With r²SCAN, we obtain for an O atom (bonded to 1 In, 1 Ga and 1 Zn; 3.03 Å from the defect) at interstitial H (charge -1; as H on metal; nearest metals Ga at 1.7 Å, Ga at 1.9 Å, Ga at 2.8 Å, Ga at 2.9 Å and In at 3.3 Å) in a-In–Ga–Zn–O with cation ratio In:Ga:Zn = 3:2:1 (remark: not checked against measurements; a learned potential made the glass; usually not the lowest form at this charge; without the cell's charged background, about 0.2 eV higher per unit of positive charge; with the core hole its sign may differ) an O 1s binding energy shift in the initial-state approximation, relative to the O mean in the pristine film of -0.12 eV and an initial-state chemical shift of the O 1s XPS binding energy from the same atom's defect-free value of -0.14 eV. With r²SCAN, we obtain for an O atom (bonded to 3 In and 1 Ga; 3.78 Å from the defect) at an O vacancy holding one H (charge +1; as H on metal; the missing O was bonded to 2 In and 1 Ga; nearest metals Ga at 1.9 Å, In at 2.3 Å, In at 2.6 Å, In at 3.2 Å and In at 3.4 Å) in a-In-Ga-O (cation ratio In:Ga = 2:1) (remark: not checked against measurements; a learned potential made the glass; without the cell's charged background, about 0.2 eV higher per unit of positive charge; with the core hole its sign may differ) an O 1s binding energy shift in the initial-state approximation, relative to the O mean in the pristine film of 0.72 eV and an initial-state chemical shift of the O 1s XPS binding energy from the same atom's defect-free value of 0.00 eV. With r²SCAN, we obtain for an O atom (bonded to 4 In; 2.74 Å from the defect) at interstitial H (charge -1; as H on metal; nearest metals In at 1.9 Å, In at 2.7 Å, In at 2.9 Å, In at 3.1 Å and In at 3.2 Å) in non-crystalline In<sub>2</sub>O<sub>3</sub> (remark: not checked against measurements; a learned potential made the glass; usually not the lowest form at this charge; without the cell's charged background, about 0.2 eV higher per unit of positive charge; with the core hole its sign may differ) an O 1s binding energy shift in the initial-state approximation, relative to the O mean in the pristine film of 0.04 eV and an initial-state chemical shift of the O 1s XPS binding energy from the same atom's defect-free value of -0.26 eV. With r²SCAN, we obtain for an O atom (bonded to 2 In and 2 Zn; 3.94 Å from the defect) at interstitial H (charge -1; as H on metal; nearest metals Zn at 1.7 Å, In at 2.0 Å, Zn at 2.7 Å, In at 2.8 Å and Zn at 2.9 Å) in a-In-Zn-O (cation ratio In:Zn = 1:2) (remark: not checked against measurements; a learned potential made the glass; usually not the lowest form at this charge; includes a lasting rearrangement of the glass; without the cell's charged background, about 0.2 eV higher per unit of positive charge; with the core hole its sign may differ) an O 1s binding energy shift in the initial-state approximation, relative to the O mean in the pristine film of -0.04 eV and an initial-state chemical shift of the O 1s XPS binding energy from the same atom's defect-free value of -0.08 eV.